Calculations on the bcc Mo(110) / 7.2 O atoms per nm² / hcp Ru(0001) junction (listed from the bottom up, matched at 14:15 surface cells, strained by up to 1.4%, each crystal's close-packed rows turned from the last one's by 11°) with DFT-r2SCAN (remark: an idealized interface) yield a mean Bader charge of the interlayer's O atoms of -1.23 e, a shortest O-Mo distance of 2.00 Å and a shortest O-Ru distance of 3.29 Å. With DFT-r2SCAN, we obtain for fcc-Ir(111)/O/fcc-Ir(111) with an interfacial O areal density of 6.9 nm⁻² (aligned leads with parallel close-packed rows, layers given bottom to top) (remark: an idealized interface) a mean Bader charge of the interlayer's O atoms of -0.84 e and a shortest O-Ir distance of 1.94 Å.